First-principles data

formula & symmetry & system & theory & remark & result \\
\hline
AlN in the flat-layer P6_3/mmc-type hexagonal structure (planarity imposed), with Mg on 8.33% and Hf on 8.33% of cation sites & - & +2% biaxial strain relative to the wurtzite phase's (0001) plane, one Al$_{40}$Mg$_{4}$Hf$_{4}$N$_{48}$ SQS cell & DFT-LDA & not checked against measurements & ΔE vs. wurtzite film 159.9 meV per formula unit \\
MoO$_{2}$I$_{2}$ on CH$_{3}$-precovered Mo(321) (7.2 CH$_{3}$/nm²) & - & cell cross-section 1.11 nm^2 & RPBE//rev-vdW-DF2 & the same calculation in rev-vdW-DF2 missed its lab check on clean surfaces; the layer rearranges into a higher form than its reference, and a lower one may exist; the search may have missed a lower arrangement of the layer & energy of adsorption (negative = exothermic) -0.87 eV \\
reaction Ru(hfac)2(CO)2* → Ru(hfac)2(CO)* + CO* on Ru(0001) precovered with 5.0 O per nm² & - & 1.59 nm² cell, hfac: hexafluoroacetylacetonate & optB88-vdW//rev-vdW-DF2 & the same calculation in rev-vdW-DF2 missed its lab check on clean surfaces' barriers & forward barrier E$_{a}$,fwd, referenced to the adsorbed reactant 0.13 eV; transition-state destabilisation relative to the clean surface, both energies referenced to the gas (positive = less stable) 0.88 eV \\
loss of one H atom from adsorbed CH$_{2}$CHCO to the Ni(111) surface, leaving CHCHCO* and H* & - & - & rev-vdW-DF2 & this method missed its lab check & forward barrier E$_{a}$,fwd, referenced to the adsorbed reactant 0.45 eV \\
dinickel silicide & #62 & Fe at the Ni position (Fe$_{\mathrm{Ni}}$), most favorable crystallographically distinct site & DFT (r2SCAN) & - & QTAIM atomic charge q(Fe) 0.18 e; local magnetic moment on Fe 2.04 μB; V$_{rel}$ 1.3 Å3; d$_{min}$(Fe-Si) 2.34 Å; d$_{min}$(Fe-Ni) 2.55 Å \\
Si$_{0.5}$Ge$_{0.5}$(100) 2×1 with a single F bonded to each dimer atom & - & etch step (*Ge)2(*GeF)SiF → the surface without it + SiF2(g) (SiF2 leaving, with its neighbour's F), one Si at the site coordinated before the step to F at 1.59 Å and Ge at 2.38, 2.39 and 2.46 Å, 1.22 nm² simulation cell & RPBE//r²SCAN+rVV10 & r2SCAN+rVV10 missed its lab check on desorption; for the first to leave a perfect terrace; one random arrangement of the alloy & energy change of reaction through to fully separated products 1.63 eV \\
GaN(0001), with three F for every four top Ga atoms, after replacing 3.8 N per nm² by 3 F each & - & 1.05 nm^2 surface supercell & r²SCAN+rVV10 & a rebuilt layer, which a real surface needn't reach; the polar slab has an unscreened field & highest occupied energy level in the top half of the slab with respect to vacuum -8.32 eV; local LUMO energy in the slab's upper half (vacuum level as zero) -4.92 eV \\
an extra Rh atom in amorphous As2Se3 & - & charge 0, mean over cells & DFT (r2SCAN) & a learned potential made the glass & Bader charge of Rh at the highest-energy point of the migration path 0.14 e; total magnetization at the diffusion saddle point 1 μB; shortest interatomic distance to Rh at the migration transition state 2.38 Å; strain energy of the glass at the transition state of migration 1.83 eV \\
Ge/Ti co-substituted Pca2₁ ZrO$_{2}$ (Ge on 6.25% of cation sites, Ti on 6.25% of cation sites) & - & σ = 0, single SQS configuration, Zr$_{28}$Ge$_{2}$Ti$_{2}$O$_{64}$ & DFT (r2SCAN) & not checked against measurements; the polar phase is strongly distorted & direction-averaged optical permittivity 5.02 \\
a-InGaZnO$_{4}$ model prepared by cooling at 3 K/ps & - & O atom (bonded to 1 In and 2 Ga; 3.41 Å from the defect) at an O vacancy holding one H (charge +1; as H on metal; the missing O was bonded to 1 In, 1 Ga and 1 Zn; nearest metals Zn at 1.8 Å, In at 2.0 Å, Ga at 2.5 Å, Ga at 3.3 Å and In at 3.7 Å) & DFT (r2SCAN) & such values missed their lab check; a learned potential made the glass & ¹⁷O quadrupole coupling constant (C_Q) 5.54 MHz; quadrupolar asymmetry parameter η$_{Q}$ 0.45 \\
amorphous 1:1:4 indium-gallium-zinc oxide & - & Ga atom (bonded to 5 O; 2.39 Å from the defect) at interstitial H (charge +1; as a hydroxyl; nearest metals Zn at 2.4 Å, Ga at 2.4 Å, Zn at 2.6 Å, In at 2.7 Å and Ga at 2.8 Å) & DFT (r2SCAN) & not checked against measurements; a learned potential made the glass; includes a lasting rearrangement of the glass; without the cell's charged background, about 0.2 eV higher per unit of positive charge; with the core hole its sign may differ & initial-state contribution to the Ga 1s binding energy shift from the average over Ga atoms in the defect-free film 0.54 eV; defect-induced initial-state shift in the Ga 1s binding energy of the same atom 0.37 eV \\
magnesium oxide & - & H at an interstitial site complexed with Ti at the Mg position (H$_{\mathrm{i}}$–Ti$_{\mathrm{Mg}}$), charge 0, spin 1/2, about Cs symmetry, nucleus: Mg with 1 H at 1.84 Å and 6 O at 2.09 to 2.26 Å, 2.87 Å from the atom with the most spin, mean of 2 alike & DD-PBE0 on HSE06 geometries & the isotropic part lacks core polarization & ²⁵Mg Fermi contact term a$_{iso}$ 0.71 MHz; ²⁵Mg axial hyperfine parameter b (A∥ = a + 2b) -0.23 MHz \\
gaseous Si(OMe)3(Me-amd) & - & name: (N,N'-dimethylacetamidinato)trimethoxysilane & B2GP-PLYP-D3(BJ)//ωB97X-D3(BJ) & not checked against measurements; the ion is at best metastable & vertical detachment energy (VDE) of the anion 0.91 eV \\
monoclinic hafnium oxide & #14 & Sr at the Hf position complexed with Nb at the Hf position (Sr$_{\mathrm{Hf}}$–Nb$_{\mathrm{Hf}}$), charge -2, spin 1/2, about C1 symmetry, nucleus: Hf with 7 O at 2.07 to 2.26 Å, 3.43 Å from the atom with the most spin & DD-PBE0 on HSE06 geometries & - & N↑ − N↓ in the atom's Voronoi cell 0.005 electrons \\
amorphous 1:4:1 indium-gallium-zinc oxide & - & O atom (neighbours Ga at 1.82 Å (which has 4 O), Ga at 1.85 Å (4 O), Zn at 2.22 Å (5 O)), defect-free quenched configuration #5, spectral broadening 1 eV, measured ZnO peak used as the energy calibration standard & r²SCAN with half a core hole & such values missed their lab check; a learned potential made the glass & O K-edge absorption threshold (taken at a cross-section of 0.25 Mb) 532.60 eV; E$_{centroid}$ (O K-edge XAS, 528–548 eV) 538.62 eV; photon energy of the 1st of 2 absorption maxima at the oxygen K edge 535.9 eV; absorption peak position E$_{peak}$ at the O K edge (peak 2 of 2) 539.5 eV \\
amorphous In-Ga-O with In:Ga = 1:1 & - & O atom (bonded to 1 In and 3 Ga at 1.93 to 2.25 Å), undefected host, quenched structure no. 6 & DFT (r2SCAN) & such values missed their lab check; a learned potential made the glass & ¹⁷O quadrupole coupling constant (C_Q) -2.99 MHz; quadrupolar asymmetry parameter η$_{Q}$ 0.13 \\